compound & space group & case & method & remark & result \\
\hline
KCuO$_2$ & - & (100)-cut slab, thickness ≈ 9 Å, Cs substituted for the outermost K & r2SCAN & - & electron affinity 2.4 eV \\
MgSc$_2$Br$_6$ & C2/m, no. 12 & - & r²SCAN+D3(BJ) & - & lattice constant a 14.42 Å; lattice constant b 3.751 Å; lattice constant c 9.183 Å; density 4.145 g/cm³; mean distance to the nearest neighbour 2.669 Å; β of the conventional cell 106.7 ° \\
VRu3Ge2 & P4/mmm & - & PET-OMat-S (machine-learned potential) & - & lowest optical phonon at the zone centre (negative if imaginary) 74.15 cm⁻¹ \\
Ca$_3$Mg$_2$Cu$_2$P$_4$ & P$\bar{3}$m1, no. 164 & neutral V$_{Ca}$ (9-fold site), supercell of 33 atoms & HSE06 & - & theoretical widest gap near the Fermi level 0.924 eV; theoretical gap between filled and empty levels 0.000 eV \\
BaO$_4$ & C2/c, no. 15 & - & r²SCAN+rVV10 & - & density of states within about 0.2 eV of the Fermi level 1.103 states/eV per atom \\
In3Ga5Se6S2 & P3m1 & neutral Li interstitial, 48-atom cell, from the pure elements & r²SCAN+D3(BJ) & - & formation energy -0.4 eV \\
RbCaF$_3$ & P4/mbm, no. 127 & - & r2SCAN & - & mean electron effective mass 0.51 m_e \\
CrFe$_4$Ir$_4$ & I4/mmm, no. 139 & - & PBEsol & doubtful & volume 12 Å³/atom \\
Ba$_3$Rh(110) surface & Cmcm, no. 63 & 12.2 Å thick film & SOGGA & - & work function 2.3 eV \\
BaSrTiSnO6 & F-43m & - & PBEsol & doubtful & hole mass (harmonic mean over directions) 1.086 m_e \\
I & C2, no. 5 & Te$_{I}$ (site 3 of 4), sublattice concentration 1/24 & r²SCAN+D3(BJ) & - & net spin moment of the cell 1 μB; largest spin moment on one atom 0.454 μB \\
AgIF$_6$ & Fm$\bar{3}$m, no. 225 & Pt$_{Ag}$, sublattice concentration 1/4 & PBEsol & doubtful & net spin moment of the cell 0.378 μB; largest spin moment on one atom 0.035 μB \\